Calculated properties

* CuAu-I ordered InGaAs2 (space group P-4m2), interstitial Ga, in the growth that favours it most: r2SCAN+rVV10 with HSE06 band edges (remark: further charges may be stable) formation energy (charge +3, Fermi level at VBM) 1.75 eV, formation energy (charge +2, Fermi level at VBM) 1.69 eV, formation energy (charge +1, Fermi level at VBM) 1.71 eV, formation energy (charge 0, Fermi level at VBM) 2.41 eV